DFT results

Calculations on Mn2V8O15F5 [Amm2] with PBE+U yield a maximum site-projected spin moment of 4.280 μB.

With DFT-LDA, we obtain for eskolaite (chromic oxide) a maximum site-projected spin moment of 2.790 μB. Experiment gives it an ordered moment of 2.76 μB (for Cr, extrapolated to 0 K).

Calculations on M'-dysprosium orthotantalate with GGA-PBEsol (remark: not the ground state) yield a maximum site-projected spin moment of 4.853 μB.

Calculations on Mn2LuCsO6 [P-6m2] (at 1.5 GPa) with SCAN yield a maximum site-projected spin moment of 2.691 μB.

Calculations on Mn6Sr2Si5 [I4/mmm] with GGA-PBE yield a maximum site-projected spin moment of 2.320 μB.

With GGA-PBEsol, we obtain for Co2LaCeSi2 [P4mm] (+1% biaxial strain in the (001) plane, other dimensions held) a maximum site-projected spin moment of 0.466 μB, a strain energy per atom of 2.168 meV atom⁻¹ and a ⟨σ∥⟩ (tension positive) of 1.872 GPa.

With r²SCAN, we obtain for MnS (manganese monosulfide) [P63/mmc] (-3.6% uniaxial strain along [0001]) a maximum site-projected spin moment of 4.112 μB. In the lab, unstrained MnS (α, Fm-3m) shows an ordered moment of 5 μB (for Mn, 4.2 K).

With PBE+U, we obtain for CoMgF4 [Cmmm] a maximum site-projected spin moment of 2.774 μB.

With GGA-PBE, we obtain for Sn4Ga2Mn6Zr [P6/mmm] a maximum site-projected spin moment of 2.470 μB.

Calculations on Ge2V2Te5 [P-3m1] (P-3m1 order with 0% unlike pairs) with r2SCAN+rVV10 yield a maximum site-projected spin moment of 2.621 μB.

Calculations on Co12GdC6 [R-3m] with PBE+U yield a maximum site-projected spin moment of 6.910 μB.

Calculations on V2Sb2Ga2O9 [Pbam] with PBE+U yield a maximum site-projected spin moment of 1.860 μB.

With GGA-PBE, we obtain for NiMnO2 [C2/m] a maximum site-projected spin moment of 4.161 μB.

With GGA-PBE, we obtain for a sheet of CrGeTe3 (+2.4% biaxial strain in its plane) a maximum site-projected spin moment of 3.009 μB.

Calculations on Co4SrB [Pnma] with GGA-PBE yield a maximum site-projected spin moment of 1.510 μB.

Calculations on TaZnNdPbO6 [F-43m] (at 20 GPa) with B3LYP yield a maximum site-projected spin moment of 2.914 μB.